Within DFT (PBEsol), the point defect $\mathrm{S_{P}}$ in Al$_{4}$N$_{3}$P (space group P3m1) (1 in 4) is found to have a substitution energy of -0.71 eV.
Within DFT (LDA), the point defect $\mathrm{Si_{P}}$ in hexagonal lithium phosphide (under +2% of biaxial strain in the (0001) plane, 1 in 18) (remark: doubtful: it includes the strain energy of another functional's geometry) is found to have a substitution energy of 2.62 eV.
The point defect $\mathrm{Ta_{Ti}}$ (site 2 of 3) in TiSiC$_{2}$ (space group P3m1) (1 in 9) was studied in DFT (PBEsol) (remark: doubtful: it includes the strain energy of another functional's geometry), where its substitution energy equals 0.70 eV.
Ge substituting for Sb (next to 1 Ga and 3 In) in In2Ga3As3Sb2 (space group P1) (1 in 6) was studied in SevenNet-l3i5 (machine-learned potential), where its substitution energy equals 0.12 eV.
The point defect $\mathrm{Ge_{As}}$ in NaMgAs (space group P4/nmm) (1 in 8) was studied in PET-OMAD-S (machine-learned potential), where its substitution energy equals 1.82 eV.
Within DFT (PBE), the point defect $\mathrm{In_{Sn}}$ in bct tin (space group I4/mmm) (1 in 32) (remark: doubtful: it includes the strain energy of another functional's geometry) is found to have a substitution energy of 0.02 eV.
Within DFT (PBE), the point defect $\mathrm{In_{Si}}$ (site 2 of 2) in Ge$_{5}$Si (space group R3) (1 in 4) is found to have a substitution energy of 0.49 eV.
Sn substituting for Si in B20 CoSi (space group P213) (1 in 16) was studied in DFT (PBE), where its substitution energy equals 2.40 eV.
Within DFT (PBEsol), the point defect $\mathrm{Sb_{Pb}}$ in PbCdS$_{2}$ (space group R$\bar{3}$m) (1 in 7) (remark: doubtful) is found to have a substitution energy of 1.37 eV.
B substituting for C in SnSi2CGe2 (space group P3m1) (1 in 4) was studied in PET-OMAD-S (machine-learned potential), where its substitution energy equals -0.68 eV.
The point defect $\mathrm{Sc_{W}}$ in ordered W$_{0.5}$Mo$_{0.5}$S$_{2}$ (space group P$\bar{6}$m2) (1 in 4) was studied in PBE+D3(BJ), where its substitution energy equals 0.39 eV.
Within DFT (PBEsol), In substituting for Al in TiCo4Al (space group F-43m) (1 in 4) is found to have a substitution energy of 1.01 eV.
Within DFT (PBE), the point defect $\mathrm{Pt_{Ni}}$ in FeNi$_{4}$ (space group C2/m) (1 in 24) is found to have a substitution energy of -0.22 eV.
Within PET-MAD-S 1.6 (machine-learned potential), the point defect $\mathrm{As_{Si}}$ (site 1 of 3) in ordered Sn$_{0.1}$Ge$_{0.6}$Si$_{0.3}$ (space group Cm) (1 in 9) is found to have a substitution energy of 0.36 eV.
Within PET-OMat-S (machine-learned potential), the point defect $\mathrm{Cl_{N}}$ (next to 6 Ti) in Ti$_{3}$CrN$_{4}$ (space group P4/mmm) (1 in 16) is found to have a substitution energy of 3.85 eV.
Within DFT (PBEsol), W substituting for Ti in rutile TiO2 (space group P42/mnm) (1 in 8) (remark: doubtful) is found to have a substitution energy of 3.66 eV.